Computed values

With PBE, we obtain for anatase-type ZrO2 (110) [I4_1/amd] (5.6 Å film) a surface energy of 1.34 J/m^2. Measurements on ZrO2 (monoclinic, P21/c) find a mean surface energy of 1.9 J/m² (surface enthalpy, derived from experimental data). Calculations on TiMoN2 (11-20) [P-6m2] (8.6 Å film) with PET-OMAD-S (machine-learned potential) yield a surface energy of 2.78 J/m^2. With optB88-vdW, we obtain for β-BaZn2P2 (101) (11.4 Å film) (remark: doubtful: it includes the strain energy of another functional's geometry) a surface energy of 0.80 J/m^2. With PBE, we obtain for the (10-10) surface of alpha-Ta2C [P-3m1] (8.1 Å film) a surface energy of 3.58 J/m^2. With MACE-MPA-0 (machine-learned potential), we obtain for NaO3Br (001) [P2_13] (10.0 Å film) a surface energy of 0.21 J/m^2. Calculations on HfZrO4 (100) [P2_1] (10.1 Å film) with PBE (remark: doubtful: it includes the strain energy of another functional's geometry) yield a surface energy of 1.71 J/m^2. Calculations on rhombohedral Sb (11-20) (10.9 Å film) with revPBE+D3(BJ) (remark: doubtful: it includes the strain energy of another functional's geometry) yield a surface energy of 0.83 J/m^2. Calculations on Cd2SSe (110) [P4/mmm] (5.5 Å film) with WC (remark: doubtful: it includes the strain energy of another functional's geometry) yield a surface energy of 0.27 J/m^2. With SevenNet-0 (machine-learned potential), we obtain for the (110) surface of CrSi2 [I4/mmm] (10.9 Å film) a surface energy of 1.62 J/m^2. Calculations on the (010) surface of Li5AlO4 [Pmmn] (9.6 Å film) with rigid-ion Morse (force field) yield a surface energy of 1.02 J/m^2. Calculations on InGaZnO4 (11-20) [R3m] (4.9 Å film) with LDA (remark: doubtful: the cells may differ in a second way, such as a distortion that only some of them made, so their differences needn't come from the stated change) yield a surface energy of 1.43 J/m^2. Calculations on the (110) surface of B2 ScRu [Pm-3m] (9.1 Å film) with LDA (remark: doubtful: it includes the strain energy of another functional's geometry) yield a surface energy of 2.20 J/m^2.